compound & symmetry & case & method & remark & result \\
\hline
polar orthorhombic (Pca21) HfO2 with Ba on 6.25% of the cation sites and Mo on 6.25% of the cation sites & - & stress-free, one quasi-random Hf28Ba2Mo2O64 cell & r2SCAN+rVV10 & - & mean bond length of O 2.110 Å \\
bare Rh(111) & - & C atom (bonded to 3 H and Pt, and to Rh of the surface) of intact adsorbed Pt(MeCp)Me3, coverage 1.01 per nm² & RPBE ΔSCF on r2SCAN+rVV10 geometries & its lab check passed, but had no case like this; partly dissociated, with a bond stretched by over 18% & core-level C 1s binding energy (from the Fermi level, calibrated to one measured line) 283.40 eV \\
bare cubic TaN(100), distorted & - & surface Ta atom (bonded to 5 N, and to In of the adsorbate; 0.7 Å below the adsorbate-free surface's top heavy atom) beside reacted InCl3 (split into Cl2In (on Ta) and Cl (on Ta)), coverage 0.65 per nm² & r2SCAN ΔSCF on r2SCAN+rVV10 geometries & its lab check passed, but had no case like this; the thin slab distorts; the surface is metastable, as it has a lower form; the slab is probably too thin, so it may be 0.4 eV off; other products may be lower & core-level Ta 4f7/2 binding-energy shift (relative to the substrate's own line) -0.17 eV; initial-state part of the Ta 4f7/2 shift (relative to the substrate's own line) -0.25 eV; final-state (screening) part of the Ta 4f7/2 shift (relative to the substrate's own line) 0.08 eV \\
ordered Mg₀.₅Zn₀.₅Se & #115 & As incorporated on the Zn sublattice (As_Zn), chemically ordered alloy & G0W0@r2SCAN + r2SCAN+rVV10 relaxation energies & a charge may not be stable; the host's gap may be too narrow; not converged with the cell's size; not checked against measurements & transition level above valence band (+2/+1) 0.53 eV \\
Si(110), with one H on each top Si atom, then modified (H replaced by F: 4.8 per nm²) & - & recoil ejection of F from the surface, kick along the outward normal to the F atom, which has 1 F-Si bond to the surface and lies 0.01 Å below the highest atom, 1.25 nm² cell at 0 K & r2SCAN molecular dynamics & this method missed its lab check on differences between elements' cohesive energies & threshold recoil energy 7.01 eV; ratio of the threshold recoil energy to the frozen-atom removal energy 1.21 \\
Cu2Al3 & P-3m1 & free-standing 1.84 nm thick (10-10) film, 16 atomic layers, both faces Al-terminated & PBEsol on rescaled r2SCAN geometries & - & density of states at the Fermi level 0.359 states/(eV atom) \\
VSi₂ & #180 & free-standing (101̄1) nanofilm (thickness 1.07 nm), 23-layer slab, Si-terminated on both sides, outermost Si–Si interlayer spacing 0.60 Å before relaxation, transport along [12̄10] at 300 K & PBEsol on rescaled r2SCAN geometries & not checked against measurements; functionals differ widely on its moments & ballistic conductance per width 3.71 G₀/nm; ballistic conductance per cross-sectional area 0.268 ×10¹⁵ S/m²; ratio to the bulk's ballistic conductance per area 0.623; ratio to the bulk's conductivity (at the same constant relaxation time) 0.361 \\
melt-quenched amorphous InGaZnO₄ (quench rate 3 K/ps) & - & hydroxyl's O at interstitial H (charge +1) & LAK ΔSCF on r2SCAN geometries & a learned potential made the glass; some sites include a lasting rearrangement of the glass & scatter (1σ) of the core-level O 1s binding-energy shift (over 33 sites) 0.30 eV \\
adsorbed N₂H₄ on an isolated S-deficient MoS₂ monolayer, one out of every 16 upper-face S atoms being absent & - & intact molecule, surface coverage 0.72 nm^-2 & rev-vdW-DF2//r2SCAN+rVV10 & not checked against measurements & adsorption energy (negative if bound) -0.40 eV \\
gaseous V(NtBu)I3 & - & name: (tert-butylimido)triiodovanadium & binary-encounter-Bethe (BEB) theory on G0W0 levels//ωB97X-D3(BJ) & not checked against measurements & total electron-impact ionization cross section at 70 eV 33.4 Å²; total electron-impact ionization cross section at 100 eV 31.5 Å²; total electron-impact ionization cross section at 200 eV 24.0 Å²; total electron-impact ionization cross section at 500 eV 13.7 Å²; total electron-impact ionization cross section at 1000 eV 8.19 Å² \\
AlN(101̄0) with 1 ML OH atop surface Al and 1 ML H atop surface N (one per site) & - & band of the C-H stretch of CH3 bonded to N (the highest in wavenumber of 3 such; one mode per cell) at the reacting site after the step O-H* + Hf(NMe2)4 → O-Hf(NMe2)3* + HNMe2, A_cell = 0.9 nm² & r2SCAN+rVV10 & not checked against measurements; noisy force constants; the product may have lower forms & infrared intensity (per cell, field normal to the surface) 1.5 km/mol \\
GaP & - & Hf incorporated on the Ga sublattice (Hf_Ga), charge -1, spin 1, about C3v symmetry, nucleus: P with 4 Ga at 2.35 to 2.36 Å, 5.98 Å from the atom with the most spin, mean of 6 alike & DD-PBE0 on HSE06 geometries & the isotropic part lacks core polarization & isotropic ³¹P hyperfine coupling a 13.3 MHz; axial ³¹P hyperfine coupling b (A∥ = a + 2b) 0.84 MHz \\